We ran LC-ωPBE-D3(BJ)/SMD//B3LYP-D4 on the aqueous cleavage of the Si-C bond of Si(OH)3-CH3 (a cluster model of a low-k organosilicate) by acid hydrolysis with H3O⁺ (3 further explicit waters, etchant at 1 mol/L, dissociative path) (remark: this method missed its lab check; probably too high, as the hydronium must stay beside the bond) and found that its reactant-complex free energy at 25 °C, referenced to the free reactants is 28.1 kJ/mol, its Gibbs energy of the first transition state relative to the separated reactants (Si-C breaks and H transfer, 25 °C) is 179.9 kJ/mol, its ΔG(separated reactants → intermediate) for bond cleavage without replacement at 25 °C is 141.1 kJ/mol and its product-complex free energy at 25 °C, referenced to the free reactants is -39.1 kJ/mol. When the breaking of the germanium-germanium bond in GeH2(OH)-GeH3 (a molecular model of germanium) by liquid water (3 further explicit waters, in pure water, direct path with no adduct) is calculated with ωB97M-V/C-PCM//B3LYP-D4 (remark: this method missed its lab check), the reactant-complex free energy at 25 °C, referenced to the free reactants is 17.0 kJ/mol, the free energy of the first transition state (Ge–O bond formation, Ge–Ge bond breaking and hydrogen transfer) with respect to the isolated reactants at 25 °C is 151.6 kJ/mol, the free energy at 25 °C of the bond-cleaved intermediate with a new group on the centre, relative to the isolated reactants is 145.8 kJ/mol and the product-complex free energy at 25 °C, referenced to the free reactants is 22.0 kJ/mol. When the cleavage of the Ge–O bond in GeH3-OH by aqueous HCl (3 further explicit waters, etchant at 1 mol/L, its parts already together, associative path) is calculated with LC-ωPBE-D3(BJ)/SMD//B3LYP-D4 (remark: this method missed its lab check), the reactant-complex free energy at 25 °C, referenced to the free reactants is 8.8 kJ/mol, the free energy of activation from the separated reactants to the first transition state at 25 °C (Ge–Cl bond formation with 2 hydrogen transfers) is 26.4 kJ/mol, the Gibbs free energy change for forming the intermediate adduct from the separated reactants at 25 °C is 0.3 kJ/mol and the product-complex free energy at 25 °C, referenced to the free reactants is -2.1 kJ/mol. When the aqueous cleavage of the Si-Si bond of SiH2(OH)-SiH2BH3⁻ (a cluster model of boron-doped silicon) by F⁻ (3 further explicit waters, etchant at 1 mol/L, associative path) is calculated with LC-ωPBE-D3(BJ)/SMD//B3LYP-D4 (remark: this method missed its lab check; continuum solvation is poor at so high a charge), the reactant-complex free energy at 25 °C, referenced to the free reactants is 34.6 kJ/mol, the ΔG‡(TS1) vs. separated reactants (Si–F formation, 25 °C) is 79.9 kJ/mol, the Gibbs free energy change for forming the intermediate adduct from the separated reactants at 25 °C is 59.7 kJ/mol, the Gibbs free energy of TS2 (Si–Si cleavage with 2 H transfers) relative to the separated reactants at 25 °C is 147.4 kJ/mol and the product-complex free energy at 25 °C, referenced to the free reactants is -46.3 kJ/mol. We ran ωB97M-V/SMD//B3LYP-D4 on the aqueous cleavage of the Si-Si bond of SiH2(SiH3)-SiH3 (a cluster model of silicon) by F⁻ (no further explicit waters, etchant at 1 mol/L) (remark: this method missed its lab check; with so few waters the separated reactants lie too high, so the etchant seems too reactive) and found that its reactant-complex free energy at 25 °C, referenced to the free reactants is 16.0 kJ/mol and its product-complex free energy at 25 °C, referenced to the free reactants is 13.7 kJ/mol. We ran LC-ωPBE-D3(BJ)/SMD//B3LYP-D4 on aqueous-phase scission of the silicon–germanium bond in Si(GeH3)2F-GeH3 (a molecular model for SiGe) by HF (3 further explicit waters, etchant at 1 mol/L, associative path) (remark: this method missed its lab check) and found that its reactant-complex free energy at 25 °C, referenced to the free reactants is 29.6 kJ/mol, its free energy of activation from the separated reactants to the first transition state at 25 °C (Si–F bond formation with 2 hydrogen transfers) is 37.2 kJ/mol, its Gibbs free energy change for forming the intermediate adduct from the separated reactants at 25 °C is 30.6 kJ/mol, its Gibbs free energy of TS2 (Si–Ge bond cleavage with H transfer) relative to the separated reactants at 25 °C is 95.2 kJ/mol and its product-complex free energy at 25 °C, referenced to the free reactants is -51.1 kJ/mol. When the wet-etch step in which aqueous HF cleaves the Ge-H bond of SiGe (modeled as the cluster Ge(SiH3)F2-H) (3 further explicit waters, etchant at 1 mol/L, associative path) is calculated with ωB97M-V/SMD//B3LYP-D4 (remark: this method missed its lab check), the reactant-complex free energy at 25 °C, referenced to the free reactants is 20.0 kJ/mol, the Gibbs energy of activation for TS1 measured from the separated reactants (Ge-F formation and H transfer, 25 °C) is 22.2 kJ/mol, the Gibbs free energy change for forming the intermediate adduct from the separated reactants at 25 °C is 21.0 kJ/mol, the G(TS2) − G(separated reactants) for the Ge–H bond-breaking and H-transfer step at 25 °C is 118.9 kJ/mol and the product-complex free energy at 25 °C, referenced to the free reactants is -8.3 kJ/mol. When Si–C bond cleavage by aqueous OH⁻ in the low-k organosilicate cluster model SiF3-CH3 (2 further explicit waters, etchant at 1 mol/L, associative path) is calculated with r2SCAN-D4/SMD//B3LYP-D4 (remark: this method missed its lab check), the reactant-complex free energy at 25 °C, referenced to the free reactants is 30.2 kJ/mol, the Gibbs energy of activation for TS1 measured from the separated reactants (Si-O formation and H transfer, 25 °C) is 33.2 kJ/mol, the Gibbs free energy change for forming the intermediate adduct from the separated reactants at 25 °C is -52.4 kJ/mol, the Gibbs energy of the second transition state relative to the separated reactants (Si-O forms, Si-C breaks and H transfer, 25 °C) is 75.5 kJ/mol and the product-complex free energy at 25 °C, referenced to the free reactants is -155.1 kJ/mol. We ran PBE0-D3(BJ)/SMD//B3LYP-D4 on Si–N bond cleavage by H3PO4 at Si(NH2)2-NH in the Si(NH2)2NH(SiH2NH)2 ring (silicon nitride cluster model) in aqueous solution (3 further explicit waters, etchant at 1 mol/L, associative path) (remark: this method missed its lab check) and found that its reactant-complex free energy at 25 °C, referenced to the free reactants is -19.6 kJ/mol, its ΔG‡(TS1) vs. separated reactants (Si–O formation, 25 °C) is 3.6 kJ/mol, its free-energy difference at 25 °C (first intermediate, an adduct, minus separated reactants) is -25.3 kJ/mol, its relative Gibbs energy of the adduct INT2 (25 °C, separated reactants as zero) is -48.4 kJ/mol, its free energy of the third transition state (Si-N bond breaking) with respect to the isolated reactants at 25 °C is -34.6 kJ/mol and its product-complex free energy at 25 °C, referenced to the free reactants is -100.1 kJ/mol. When the aqueous reaction SiH(SiH3)2-OH + HF (Si–O cleavage, silicon cluster model) (3 further explicit waters, etchant at 1 mol/L, associative path) is calculated with ωB97M-V/C-PCM//B3LYP-D4 (remark: this method missed its lab check), the reactant-complex free energy at 25 °C, referenced to the free reactants is 24.1 kJ/mol, the Gibbs free energy change for forming the intermediate adduct from the separated reactants at 25 °C is 67.8 kJ/mol and the product-complex free energy at 25 °C, referenced to the free reactants is 6.7 kJ/mol. When the aqueous cleavage of the Ge-Si bond of Ge(GeH3)(SiH3)(OH)-SiH3 (a cluster model of SiGe) by F⁻ (3 further explicit waters, etchant at 1 mol/L, direct path with no adduct) is calculated with LC-ωPBE-D3(BJ)/SMD//B3LYP-D4 (remark: this method missed its lab check), the reactant-complex free energy at 25 °C, referenced to the free reactants is 28.8 kJ/mol, the free energy at 25 °C of the bond-cleaved intermediate with a new group on the centre, relative to the isolated reactants is 155.5 kJ/mol, the Gibbs free energy of the second transition state (H transfer) relative to the separated reactants at 25 °C is 154.9 kJ/mol and the product-complex free energy at 25 °C, referenced to the free reactants is 45.7 kJ/mol. We ran ωB97M-V/SMD//B3LYP-D4 on the aqueous oxidation of the Si-C bond of Si(OH)3-CH2SiH3 (a cluster model of SiC or SiCO) by HO2⁻ (3 further explicit waters, etchant at 1 mol/L, multistep oxidation) (remark: this method missed its lab check) and found that its reactant-complex free energy at 25 °C, referenced to the free reactants is -10.6 kJ/mol, its ΔG‡(TS1) vs. separated reactants (Si–O formation, 25 °C) is 28.0 kJ/mol, its Gibbs free energy change for forming the intermediate adduct from the separated reactants at 25 °C is 18.7 kJ/mol and its product-complex free energy at 25 °C, referenced to the free reactants is -311.1 kJ/mol. We ran ωB97M-V/SMD//B3LYP-D4 on aqueous-phase scission of the gallium–arsenic bond in Ga(OH)2(H2O)-AsH2 (a molecular model for GaAs) by H3PO4 (1 further explicit water, etchant at 1 mol/L, a path on which the metal first binds the new group) (remark: this method missed its lab check; a structure keeps a stray imaginary mode; includes the metal's uptake of water; the metal may hold too few waters) and found that its reactant-complex free energy at 25 °C, referenced to the free reactants is -24.4 kJ/mol. We ran r2SCAN-D4/SMD//B3LYP-D4 on the aqueous cleavage of the Si-H bond of Si-H on the dimer of a nine-atom cage cut from Si(100) and capped with H (a cluster model of silicon) by HF2⁻ (3 further explicit waters, etchant at 1 mol/L, associative path) (remark: this method missed its lab check) and found that its reactant-complex free energy at 25 °C, referenced to the free reactants is 29.2 kJ/mol, its ΔG‡(TS1) vs. separated reactants (Si–F formation, 25 °C) is 85.0 kJ/mol, its Gibbs free energy change for forming the intermediate adduct from the separated reactants at 25 °C is 63.0 kJ/mol, its G(TS2) − G(separated reactants) for the Si–H bond-breaking and H-transfer step at 25 °C is 96.3 kJ/mol and its product-complex free energy at 25 °C, referenced to the free reactants is -21.7 kJ/mol. When the aqueous cleavage of the Si-Si bond of Si(AsH2)(SiH3)(OH)-SiH3 (a cluster model of silicon with arsenic) by HF (3 further explicit waters, etchant at 1 mol/L, associative path) is calculated with ωB97M-V/SMD//B3LYP-D4 (remark: this method missed its lab check), the reactant-complex free energy at 25 °C, referenced to the free reactants is 19.1 kJ/mol, the free energy of activation from the separated reactants to the first transition state at 25 °C (Si–F bond formation with 2 hydrogen transfers) is 58.1 kJ/mol, the Gibbs free energy change for forming the intermediate adduct from the separated reactants at 25 °C is 46.1 kJ/mol, the Gibbs free energy of TS2 (Si–Si cleavage with 2 H transfers) relative to the separated reactants at 25 °C is 94.4 kJ/mol and the product-complex free energy at 25 °C, referenced to the free reactants is -89.6 kJ/mol. When the aqueous cleavage of the Si-O bond of Si(OSi(OH)3)F2-OSi(OH)3 (a cluster model of SiO2) by F⁻ (3 further explicit waters, etchant at 1 mol/L, associative path) is calculated with r2SCAN-D4/SMD//B3LYP-D4 (remark: this method missed its lab check), the reactant-complex free energy at 25 °C, referenced to the free reactants is -20.4 kJ/mol, the ΔG‡(TS1) vs. separated reactants (Si–F formation, 25 °C) is -7.3 kJ/mol, the free-energy difference at 25 °C (first intermediate, an adduct, minus separated reactants) is -23.0 kJ/mol, the relative free energy of TS2 at 25 °C (Si-O bond formation, separated reactants taken as zero) is 8.0 kJ/mol, the relative Gibbs energy of the adduct INT2 (25 °C, separated reactants as zero) is -0.2 kJ/mol and the free energy at 25 °C of the third activated complex (2 hydrogen transfers) with the separated reactants taken as zero is 20.5 kJ/mol. When the aqueous cleavage of the Ge-S bond of GeH2(OH)-SGeH3 (a cluster model of GeS2) by water (3 further explicit waters, in pure water, associative path) is calculated with ωB97M-V/SMD//B3LYP-D4 (remark: this method missed its lab check), the reactant-complex free energy at 25 °C, referenced to the free reactants is 17.9 kJ/mol, the free energy of activation from the separated reactants to the first transition state at 25 °C (Ge–O bond formation with 3 hydrogen transfers) is 94.2 kJ/mol, the Gibbs free energy change for forming the intermediate adduct from the separated reactants at 25 °C is 91.3 kJ/mol and the product-complex free energy at 25 °C, referenced to the free reactants is 38.4 kJ/mol. We ran LC-ωPBE-D3(BJ)/SMD//B3LYP-D4 on hydrolysis of the Si–O bond of SiF3-OGe(OH)3 (a cluster model of SiGe oxide) in aqueous solution (3 further explicit waters, in pure water, associative path) (remark: this method missed its lab check) and found that its reactant-complex free energy at 25 °C, referenced to the free reactants is 8.8 kJ/mol, its ΔG‡(TS1) vs. separated reactants (Si–O formation, 25 °C) is 24.3 kJ/mol, its free-energy difference at 25 °C (first intermediate, an adduct, minus separated reactants) is 8.9 kJ/mol, its Gibbs free energy of the second transition state (H transfer) relative to the separated reactants at 25 °C is 16.4 kJ/mol, its relative Gibbs energy of the adduct INT2 (25 °C, separated reactants as zero) is 2.3 kJ/mol and its ΔG(TS3, H transfer) vs. separated reactants at 25 °C is 17.4 kJ/mol. We ran r2SCAN-D4/SMD//B3LYP-D4 on the aqueous cleavage of the Si-O bond of Si((CH2)3NH2)(OH)2-OSiH3 (a cluster model of a low-k film or a silane's monolayer) by HF2⁻ (3 further explicit waters, etchant at 1 mol/L, associative path) (remark: this method missed its lab check) and found that its reactant-complex free energy at 25 °C, referenced to the free reactants is -15.5 kJ/mol, its ΔG‡(TS1) vs. separated reactants (Si–F formation, 25 °C) is 26.3 kJ/mol, its Gibbs free energy change for forming the intermediate adduct from the separated reactants at 25 °C is 13.7 kJ/mol, its free energy of the second transition state (Si–O bond breaking) relative to the isolated reactants at 25 °C is 37.7 kJ/mol and its product-complex free energy at 25 °C, referenced to the free reactants is -1.2 kJ/mol. We ran DLPNO-CCSD(T)/CBS//B3LYP-D4 plus ωB97M-V/SMD solvation on H3O⁺-mediated Si–N hydrolysis in the SiN_x cluster model Si(NH2)2(OH)-NHSiH3 in aqueous acid (no further explicit waters, etchant at 1 mol/L, associative path) (remark: this method missed its lab check; with so few waters the separated reactants lie too high, so the etchant seems too reactive) and found that its reactant-complex free energy at 25 °C, referenced to the free reactants is -85.5 kJ/mol, its Gibbs energy of activation for TS1 measured from the separated reactants (Si-O formation and H transfer, 25 °C) is -8.8 kJ/mol, its free-energy difference at 25 °C (first intermediate, an adduct, minus separated reactants) is -137.1 kJ/mol, its Gibbs free energy of the second transition state (H transfer) relative to the separated reactants at 25 °C is -8.8 kJ/mol, its relative Gibbs energy of the adduct INT2 (25 °C, separated reactants as zero) is -115.5 kJ/mol and its free energy of the third transition state (Si-N bond breaking) with respect to the isolated reactants at 25 °C is -90.0 kJ/mol. We ran r2SCAN-D4/SMD//B3LYP-D4 on the aqueous cleavage of the Si-O bond of SiH3-OSiH3 (a cluster model of hydrogen silsesquioxane) by water (helped by H3PO4) (3 further explicit waters, etchant at 1 mol/L, direct path with no adduct) (remark: this method missed its lab check) and found that its reactant-complex free energy at 25 °C, referenced to the free reactants is 27.9 kJ/mol, its Gibbs free energy of the transition state (Si–O formation, Si–O cleavage and 3 H transfers) relative to the separated reactants at 25 °C is 69.9 kJ/mol and its product-complex free energy at 25 °C, referenced to the free reactants is 27.1 kJ/mol. When H3PO4-promoted Si–N hydrolysis of the silicon nitride model cluster Si(NH2)3-NHSi(NH2)3 in water (3 further explicit waters, etchant at 1 mol/L, associative path) is calculated with r2SCAN-D4/SMD//B3LYP-D4 (remark: this method missed its lab check), the reactant-complex free energy at 25 °C, referenced to the free reactants is -44.9 kJ/mol, the ΔG‡(TS1) vs. separated reactants (Si–O formation, 25 °C) is -14.0 kJ/mol, the free-energy difference at 25 °C (first intermediate, an adduct, minus separated reactants) is -37.5 kJ/mol, the relative Gibbs energy of the adduct INT2 (25 °C, separated reactants as zero) is -46.9 kJ/mol, the ΔG(TS3, H transfer) vs. separated reactants at 25 °C is -43.8 kJ/mol and the relative free energy ΔG of the adduct INT3 at 25 °C with the separated reactants as reference is -71.2 kJ/mol. When the aqueous cleavage of the Si-O bond of Si(CH3)3-OSi(OH)3 (a cluster model of a silylated oxide or low-k film) by HF with acetic acid (3 further explicit waters, etchant at 1 mol/L, its parts already together, associative path) is calculated with ωB97M-V/SMD//B3LYP-D4 (remark: this method missed its lab check), the reactant-complex free energy at 25 °C, referenced to the free reactants is 12.6 kJ/mol, the free energy of activation from the separated reactants to the first transition state at 25 °C (Si–F bond formation with 2 hydrogen transfers) is 88.6 kJ/mol, the Gibbs free energy change for forming the intermediate adduct from the separated reactants at 25 °C is 88.2 kJ/mol, the ΔG(TS2, Si–O cleavage + 3 H transfers) vs. separated reactants at 25 °C is 92.0 kJ/mol and the product-complex free energy at 25 °C, referenced to the free reactants is 7.3 kJ/mol. When the aqueous cleavage of the Si-O bond of SiH3-OH by F⁻ (3 further explicit waters, etchant at 1 mol/L, associative path) is calculated with DLPNO-CCSD(T)/CBS//B3LYP-D4 plus ωB97M-V/SMD solvation (remark: this method missed its lab check), the reactant-complex free energy at 25 °C, referenced to the free reactants is 23.3 kJ/mol, the ΔG‡(TS1) vs. separated reactants (Si–F formation, 25 °C) is 48.2 kJ/mol, the Gibbs free energy change for forming the intermediate adduct from the separated reactants at 25 °C is 33.1 kJ/mol and the product-complex free energy at 25 °C, referenced to the free reactants is 33.7 kJ/mol.